Q: What does PBEsol give for Fe4RuTi5 (110) in P4/mmm, tetragonal (d_slab = 8.3 Å)?
A: The surface energy σ is 2.8 J/m^2.

Task: estimate the rev-vdW-DF2 result for the (110) surface of Hf5Te4 in I4/m (22.5 Å film).
Answer: D(E) averaged from about 0.2 eV below to about 0.2 eV above EF 0.541 states/eV per atom

Q: What does PET-OMat-S (machine-learned potential) give for a substitutional In impurity at the Pd site (In_Pd) (site 2 of 4) in Pd9Y2Te in P4/mmm, tetragonal (1-in-36 replacement)?
A: The ΔE_sub is 0.0 eV.

Q: What does OFR2 give for SnCuY3SeS6 in P6_3, hexagonal (far configuration) (remark: doubtful: it includes the strain energy of another functional's geometry)?
A: The defect–defect interaction energy (negative if attractive) is -0.048 eV.

Task: estimate the MS1 result for SrHOBr (010) in C2/m, monoclinic (d_slab = 4.2 Å).
Answer: electron affinity χ 1.4 eV

Q: What does HSE06 give for NaKPH (11-20) in P3m1, trigonal (d_slab = 7.4 Å)?
A: The VBM depth below vacuum is 3.1 eV.

Q: What does PBEsol give for the (101) surface of TiNi2Si3 in I4/mmm (7.3 Å film)?
A: The surface energy σ is 2.0 J/m^2.

Q: What does HSE06 give for a substitutional Zr impurity at the Nb site (Zr_Nb) in Au2Nb in I4/mmm, tetragonal (1-in-9 replacement)?
A: The D(E) averaged from about 0.4 eV below to about 0.4 eV above EF is 0.523 states/eV per atom.

Q: What does MACE-MPA-0 (machine-learned potential) give for Sc4SiGe3 in Cm, monoclinic?
A: The aggregate shear-wave velocity VS is 3.778 km/s and the Debye temperature (elastic) is 465.9 K.

Q: What does PBEsol give for Ru2NaKO6 (001) in C2/c, monoclinic (d_slab = 13.7 Å) (remark: not the ground state)?
A: The highest spin moment of any atom is 0.448 Bohr magnetons.

Task: estimate the MACE-MPA-0 (machine-learned potential) result for a neutral vacancy on the Rh sublattice (V_Rh) in Rh3Ta4 in P6/mmm, hexagonal (28-site supercell, μ_Rh at the Rh-rich limit).
Answer: formation energy E_f 2.7 eV

Task: estimate the PET-OMat-S (machine-learned potential) result for Ga2V2Nb (001) in C2/m, monoclinic (d_slab = 14.5 Å).
Answer: surface energy σ 2.2 J/m^2

Q: What does HSE06 give for a neutral vacancy on the N sublattice (V_N) (site 2 of 3) in GaMnMg2N4 in Pmn2_1, orthorhombic (32-atom supercell, elemental reference states) (remark: doubtful: it includes the strain energy of another functional's geometry)?
A: The formation energy E_f is 1.4 eV.

Q: What does PBEsol give for a neutral vacancy on the Ta sublattice (V_Ta) in AlTa4Si in P4/mcc, tetragonal (24-atom supercell, elemental reference states)?
A: The formation energy E_f is 3.3 eV.

Task: estimate the PBEsol result for AlInAg6 in R-3, rhombohedral.
Answer: minimum optical phonon frequency ω_min at the Γ point (imaginary modes negative) 35.37 cm-1

Q: What does HSE06 give for a (101)-oriented slab of Au4Fe (film thickness ~8 Å, {551}-oriented with respect to the parent cubic axes)?
A: The calculated band gap is 0.0 eV.

Task: estimate the rev-vdW-DF2 result for a substitutional Ta impurity at the Ca site (Ta_Ca) (next to 6 Ge) in InCaGe in P6_3/mmc, hexagonal (6.25% Ta substitution).
Answer: D(E) averaged from about 0.4 eV below to about 0.4 eV above EF 0.325 states/eV per atom

Task: estimate the r²SCAN+D3(BJ) result for Janus SnSSe in P3m1.
Answer: electron effective mass m* 0.38 m_0

Q: What does HSE06 give for a neutral vacancy on the Pd sublattice (V_Pd) (next to 8 Cu) in Cu2NiPd3 in P4/mmm, tetragonal (24-atom simulation cell)?
A: The total magnetization of the cell is 6.114 Bohr magnetons and the highest spin moment of any atom is 1.394 Bohr magnetons.

Task: estimate the r²SCAN+rVV10 result for PtNiTl4Br8 in I4/mmm, tetragonal (remark: doubtful: it includes the strain energy of another functional's geometry).
Answer: ΔEf -0.8 eV per atom

Task: estimate the LDA result for a neutral Li interstitial (Li_i) in RhIrBaO6 in P312, trigonal (27-atom simulation cell) (remark: doubtful: the average over energy may be far from the value at the Fermi level itself, and can even change the other way).
Answer: D(E) averaged from about 0.4 eV below to about 0.4 eV above EF 0.724 states/eV per atom

Q: What does MACE-MPA-0 (machine-learned potential) give for the (110) surface of Ta8Cr in I4/mmm (13.8 Å film)?
A: The surface energy σ is 2.3 J/m^2.

Task: estimate the HSE06 result for a neutral He interstitial (He_i) in WMnBaO6 in P312, trigonal (27-atom supercell, elemental reference states).
Answer: formation energy E_f 0.4 eV

Task: estimate the PBEsol+DMFT result for the (111) surface of Fe in Fm-3m (7.9 Å film).
Answer: largest paramagnetic-state d-shell local moment at long times 1.186 Bohr magnetons, max. d-shell μ_inst 2.157 Bohr magnetons and mass enhancement factor 2.356

Q: What does SevenNet-0 (machine-learned potential) give for scandium orthotantalate (ScTaO4) in I4_1/a, tetragonal?
A: The maximum phonon frequency at Γ (simulation cell) is 773.8 cm-1.

Q: What does DD-RSH-CAM give for a substitutional Er impurity at the Ti site (Er_Ti) in barium metatitanate (BaTiO3) in Amm2, orthorhombic (1-in-8 replacement)?
A: The calculated occupied-unoccupied gap is 4.865 eV, the total magnetization of the cell is 4 Bohr magnetons and the highest spin moment of any atom is 3.946 Bohr magnetons.

Q: What does PBEsol give for Co3Ti7 in P6_3mc, hexagonal?
A: The D(E) averaged from about 0.4 eV below to about 0.4 eV above EF is 1.238 states/eV per atom.

Task: estimate the r2SCAN result for InAsF6 (11-20) in R-3, rhombohedral (d_slab = 7.6 Å).
Answer: VBM depth below vacuum 7.9 eV

Task: estimate the PBEsol result for a substitutional P impurity at the Ge site (P_Ge) (site 3 of 6) in Sn2SiGe3 in P1, triclinic (1-in-12 replacement) (remark: doubtful).
Answer: ΔE_sub 0.0 eV

Q: What does HSEsol give for NbTaSnO6 in Cm, monoclinic?
A: The calculated lowest direct band-gap energy E_dir is 3.824 eV.

Task: estimate the r2SCAN result for a substitutional In impurity at the Mg site (In_Mg) (site 1 of 3) in Cd3Mg3S4Te2 in Cm, monoclinic (1-in-9 replacement).
Answer: ΔE_sub 2.5 eV

Q: What does PBEsol give for a substitutional Na impurity at the In site (Na_In) (site 1 of 2) in super-Cmcm indium monoantimonide (1-in-12 replacement) (remark: doubtful)?
A: The D(E) averaged from about 0.4 eV below to about 0.4 eV above EF is 0.374 states/eV per atom.